a-In–Ga–Zn–O with cation ratio In:Ga:Zn = 1:2:1, O atom (bonded to 1 In and 2 Ga; 2.68 Å from the defect) at interstitial H (charge +1; as a hydroxyl; nearest metals Zn at 2.4 Å, In at 2.6 Å, In at 2.6 Å, Ga at 2.9 Å and Ga at 3.0 Å) / LAK on r²SCAN geometries (remark: such values missed their lab check; a learned potential made the glass) / nuclear quadrupole coupling constant C_Q of ¹⁷O 5.13 MHz
ZnO, boron hopping between interstitial positions, path: the lowest for long-range travel within one plane, charge +3 / r2SCAN (remark: not checked against measurements) / migration barrier 1.24 eV / migration volume ΔVm = ∂Em/∂P -3.5 Å³ / slope of migration energy vs. tensile biaxial strain in the (001) plane 65 meV/% / minimum strain derivative of the migration barrier over orientations, uniaxial stress along [100] (tensile strain positive) 13 meV/% / largest (most positive) strain coefficient of the migration energy among orientations, under uniaxial tension along [100] 23 meV/%
gas-phase ion-pair dissociation e⁻ + MoO2Cl2(AsH3) → MoO2Cl(AsH3)⁺ + Cl⁻ + e⁻ / B2GP-PLYP-D3(BJ)//ωB97X-D3(BJ) (remark: not checked against measurements) / thermodynamic energy threshold E_thr at 0 K 7.37 eV
low-density a-InGaZnO4 (ρ = 5.53 g/cm³), O atom (bonded to 1 In, 1 Ga and 2 Zn; 3.80 Å from the defect) at interstitial H (charge -1; as H on metal; nearest metals Zn at 1.7 Å, Ga at 1.8 Å, Zn at 2.2 Å, Ga at 2.9 Å and Ga at 3.1 Å) / r2SCAN (remark: such values missed their lab check; a learned potential made the glass; usually not the lowest form at this charge) / nuclear quadrupole coupling constant C_Q of ¹⁷O 3.58 MHz / quadrupole asymmetry parameter η 0.58
Si-C bond breaking by F⁻ in the water-solvated Si(CH3)3-CH3 cluster model of a low-dielectric-constant organosilicate, 3 additional explicit water molecules, 1 M etchant, direct pathway without adduct formation / PBE0-D3(BJ)/SMD//B3LYP-D4 (remark: this method missed its lab check; B3LYP-D4 and ωB97M-V disagree, so the saddle may be misplaced) / activation free energy at 25 °C (largest rise from the reactants or any earlier minimum) 202.5 kJ/mol / per-bond log10 TST rate (rate in s⁻¹) for 1 M etchant at T = 25 °C -22.7
C2H4* dissociation to CH2CH* + H* on CH3C/Ir(111) with 3.9 CH3C species/nm², supercell area of 1.03 nm² / rev-vdW-DF2 (remark: not checked against measurements) / energy change of the surface reaction, each species adsorbed on its own -0.14 eV
GaAs, tungsten in an interstitial position, minimum-energy configuration at every charge state / r2SCAN / relaxation volume for q = +1, EF at the VBM 10.0 Å³ / trace of the relaxation volume tensor for q = +1, EF at the CBM 27.7 Å³ / formation energy shift per percent of tensile biaxial (001) strain, q = +1, at EF = EV -52 meV/% / strain sensitivity of the defect formation energy under [110] uniaxial tensile stress, signed minimum over orientations (q = +1, Fermi level at VBM) -34 meV/% / formation energy change per unit tensile strain under [110] uniaxial stress, highest value over orientations, q = +1, EF at the valence band maximum -17 meV/%
ferroelectric orthorhombic HfO2, hydrogen in an interstitial position adjacent to hydrogen in an interstitial position, charge +1, spin 1/2, about C1 symmetry, nucleus: O with 1 H at 1.04 Å and 3 Hf at 2.11 to 2.32 Å, 1.04 Å from the atom with the most spin / PBEsol on HSE06 geometries (remark: this charge is never the stable one; the electron may be partly the host's own) / isotropic hyperfine parameter a for ¹⁷O -94.9 MHz / ¹⁷O anisotropic HFCC A_aniso (A∥ = A_iso + 2A_aniso) -13.5 MHz / e²qQ/h for ¹⁷O -5.21 MHz / spin-up minus spin-down electron count in the atom's Voronoi cell 0.087 electrons
(benzene)(1,3-cyclohexadiene)ruthenium adsorbed on hydroxylated α-Al2O3(0001), with 15.3 bridging OH per nm², coverage 0.73 per nm², intact / r²SCAN+rVV10 / q_ads (Bader, net) 0.00 e / adsorption-induced vacuum level shift 0.13 eV
amorphous GeO2, reaction Ge-O + HF → Ge-F + H-O of one molecule with one Ge-O bond, at one 1.76 Å bond picked as typical, with the attacked Ge bonded to O at 1.75, O at 1.76, O at 1.77 and O at 1.77 Å, and the leaving O to 2 Ge at an angle of 126° to the bond, with the molecule beside it, before it reacts / r²SCAN+rVV10 (remark: a learned potential made the glass) / Ge(attacked)–O(leaving) distance 1.77 Å / d(Ge–F) between the attacked atom and the F from the molecule 2.58 Å / internuclear distance r from the transferred H to the F of the attacking molecule 0.98 Å / distance d(O–H) between the leaving and transferred atoms 3.34 Å
α-MoSi2 / r²SCAN + SOC (remark: not checked against measurements) / electron-phonon interaction constant lambda 0.0885 / transport electron-phonon coupling constant λtr along a 0.0866 / transport electron-phonon coupling strength λtr for current along c 0.0828 / ωln (log-averaged phonon frequency) 31.4 meV
monoclinic (P21/c) ZrO2 with Sr on 3.12% of the cation sites and compensating vacancies on 1.56% of the O sites, stress-free, one quasi-random Zr31SrO63 cell / r2SCAN (remark: not checked against measurements) / orientationally averaged ε∞ 4.79
Zn + Mo system (two neutral atoms in free space), lowest-energy electronic solution found, vs. two non-interacting atoms / scalar-relativistic PBE0 (remark: not checked against measurements) / E_int at R = 0.7 Å 580.1 eV / E_int at R = 0.8 Å 339.4 eV / E_int at R = 0.9 Å 209.1 eV / E_int at R = 1 Å 133.2 eV / E_int at R = 1.1 Å 86.28 eV / E_int at R = 1.2 Å 56.43 eV
aqueous [Ga(C3H10N2)(H2O)4]³⁺, octahedral, singlet, ligand bound by 2 amine N; ligand, in any protonation state: 1,3-diaminopropane / B3LYP-D4/C-PCM with no outer waters / Ga–N_amine bond distance 2.027 Å / shortest bond distance between gallium and an aqua ligand 2.034 Å / longest Ga–O(H2O) bond 2.059 Å
gaseous CClBrI2, name: bromochlorodiiodomethane / ωB97M-V without VV10//ωB97X-D3(BJ) / μ 0.46 D
vapor-phase ligand metathesis of Ta(CH3)3Cl2 with AlH3 giving TaH(CH3)2Cl2 and AlH2(CH3) / ωB97X-D3(BJ) / reaction entropy ΔSr (298 K, 1 bar) 32.3 J/(mol K) / change in zero-point energy on reaction 3.7 kJ/mol